| Compound | Symmetry | System | experimental value | Method | Remark | Result |
|---|---|---|---|---|---|---|
| K2N2Cl | - | film with its surfaces parallel to the (010) planes, about 8 Å thick (on the ordered crystal's own axes), with Rb for the outermost K | - | DFT (r2SCAN) | - | calculated band gap 0.00 eV |
| tetragonal Y2Mn3NiSi4 | #115 | - | - | DFT (r2SCAN) | - | lattice constant a 3.913 Å; lattice constant c 10.32 Å; density 5.398 g/cm³; mean distance to the nearest neighbour 2.514 Å; mean distance from Mn to its 4 nearest neighbours 2.392 Å |
| Ti3B2 | P4/mbm | - | - | hybrid DFT (HSE06) | - | density of states within about 0.4 eV of the Fermi level 0.737 states/eV per atom |
| rhombohedral Y3In4 | #148 | - | - | DFT-PBEsol | - | density of states within about 0.4 eV of the Fermi level 0.636 states/eV per atom |
| tetragonal Mg3RhCu2 | #123 | (110) facet, 8.9 Å film | - | hybrid DFT (HSE06) | doubtful | density of states within about 0.2 eV of the Fermi level 0.512 states/eV per atom |
| Ni4AgAl5 | P4/mmm | - | - | r²SCAN+rVV10 | - | volume 12.5 Å³ per atom |
| monoclinic Ba2Pt3 | #15 | - | - | DFT (r2SCAN) | - | lattice constant a 5.556 Å; lattice constant b 10.62 Å; lattice constant c 8.554 Å |
| tetragonal Tl2HgGeTe4 | #121 | (100) facet, 12.5 Å film | - | DFT (r2SCAN) | - | electron affinity 4.58 eV |
| rhombohedral MgLa2VO6 | #148 | (11-20) facet, 11.1 Å film | - | DFT-PBEsol | - | surface energy 1.09 J/m² |
| tetragonal TiNb7 | #139 | (100) facet, 4.6 Å film | bulk Nb0.875Ti0.125 (alloy, Im-3m): band gap = 0 eV (a metal, no gap) | DFT (r2SCAN) | - | calculated band gap 0.00 eV |
| monoclinic RbNbS3 | #8 | Bi(S) center (site 3 of 4), 1 in 18 | - | DD-r²SCANH | - | calculated gap between filled and empty levels 1.314 eV; net spin moment of the cell 1 μB; largest spin moment on one atom 0.371 μB |
| trigonal Pb2Bi2S5 | #164 | freestanding sheet, 2 layers | - | rev-vdW-DF2 | - | ionization potential 6.22 eV |
| LiTl | Pm-3m | (110) surface, 21.7 Å film | - | DFT-PBEsol | doubtful | surface energy 0.51 J/m² |
| cubic Mn3Ge | #221 | - | Mn3Ge (D0_22, I4/mmm): saturation moment per atom = 0.23 μB (298 K, composition Mn3.4Ge) | rev-vdW-DF2 | - | net moment 1.24 μB per atom |
| Sc3SiC | Pm-3m | - | - | revTPSS | - | density of states within about 0.4 eV of the Fermi level 0.427 states/eV per atom |
| MnPt2Al4 | R-3m | (0001) surface, 13.5 Å film | - | DFT-PBEsol | - | mean distance to the nearest neighbour 2.528 Å; distance between the film's outermost nuclei 11.75 Å; shortest distance between two atoms 2.508 Å |
| ScAgSn2Se4 | P2/m | neutral Sn-on-Sc antisite, 32-atom cell, from the pure elements | - | hybrid DFT (HSE06) | doubtful: it includes the strain energy of another functional's geometry | defect formation energy 3.15 eV |
| rhombohedral CsHSe | #160 | (11-20) facet, 11.2 Å film | - | sX-LDA | - | ionization potential 4.91 eV |
| trigonal CaBi2O6 | #162 | - | - | MACE-MPA-0 (machine-learned potential) | - | elastic constant C44 32.36 GPa; Poisson's ratio (Hill average) 0.306; longitudinal speed of sound in a polycrystal 4.393 km/s; transverse speed of sound in a polycrystal 2.321 km/s; elastic Debye temperature 310.5 K |
| orthorhombic In3Al3P2As4 | #21 | - | - | r²SCAN+D3(BJ)-ATM | - | mean electronic relative permittivity 9.256; long-wavelength refractive index (mean over directions) 3.042 |
| ilmenite-type LN | #148 | Ru(Nb) center, 1 in 8 | undoped LiNbO3 (trigonal, R3c): band gap = 4.0 eV | DFT (r2SCAN) | - | calculated widest gap near the Fermi level 1.770 eV; calculated gap between filled and empty levels 1.770 eV |
| cubic Ba2IrO6 | #225 | - | - | DFT (r2SCAN) | - | lattice constant a 8.171 Å; density 6.854 g/cm³; mean distance to the nearest neighbour 2.094 Å; shortest distance between two atoms 1.865 Å |
| orthorhombic Sr2Ag4Te3S | #38 | - | - | BEEF-vdW | - | mean electron mass 0.12 electron masses |
| rhombohedral IrRh2CoAl4 | #166 | - | - | r²SCAN+rVV10 | doubtful: it includes the strain energy of another functional's geometry | energy of formation -0.95 eV per atom |